compound; theory; remark; result
amorphous Si0.8Ba0.2O1.8 on 4H-SiC; DFT-r2SCAN; a learned potential made the glass; "density of the dielectric 2.911 g/cm^3; high-frequency dielectric constant of the insulator 2.315"
Ca4As2O(001) (I4/mmm) on top of MgTe(10-10) (P6_3mc); r2SCAN+rVV10; -; "interfacial work of separation 0.64 J m⁻²; shortest nearest-neighbour distance across the interface 2.60 angstrom; interface dipole potential step ΔV -1.39 eV"
K2SiF6(111) (Fm-3m) on top of KI(110) (Fm-3m); r2SCAN+rVV10; -; "interfacial work of separation 0.20 J m⁻²; shortest nearest-neighbour distance across the interface 2.77 angstrom; interface dipole potential step ΔV -0.72 eV"
Fm-3m SrF2(111) on Im-3m W(110); r2SCAN+rVV10; this method missed its lab check; out-of-plane high-frequency dielectric constant of the film 2.18
Fm-3m YSe(100) on Fm-3m Cu(100); r2SCAN+rVV10; -; "interfacial work of separation 1.60 J m⁻²; shortest nearest-neighbour distance across the interface 2.64 angstrom; Φ(YSe) − Φ(Cu) -1.80 eV"
MoSi2(001) (I4/mmm) on top of HfO2(010) (Pbca); r2SCAN+rVV10; this method failed a lab check: work of separation; interfacial work of separation 1.86 J m⁻²
P-3m1 Sb2Te(0001) on Pm-3m SrTiO3(110); r2SCAN+rVV10 with HSE06 band edges; this method failed a lab check: a barrier's change between two metals on one substrate; "Schottky barrier Φn 0.70 eV; Schottky barrier Φp 2.63 eV"
NbN(110)–Ag(111) interface; r2SCAN+rVV10; -; interfacial distance 2.38 angstrom
P63/mmc Tl(0001) on Fd-3m ZnGa2O4(111); r2SCAN+rVV10; -; "shortest nearest-neighbour distance across the interface 2.46 angstrom; interface dipole potential step ΔV 0.58 eV"
film of ScNi2(111) (Fd-3m) on Sr3P2O8(0001) (R-3m); r2SCAN+rVV10 with HSE06 band edges; this method failed a lab check: a barrier's change between two metals on one substrate; "Schottky barrier Φn 1.83 eV; Schottky barrier Φp 5.70 eV"
RuP2(010) (Pnnm) on top of Ba3P2O8(01-15) (R-3m); r2SCAN+rVV10; -; "interfacial work of separation 0.78 J m⁻²; shortest nearest-neighbour distance across the interface 1.73 angstrom; interface dipole potential step ΔV 2.41 eV"
TiZr on amorphous ZrO2; DFT-r2SCAN; a learned potential made the glass; "work function Φ of the detached electrode 3.469 eV; work of separation W_sep without relaxation 4.508 J m⁻²"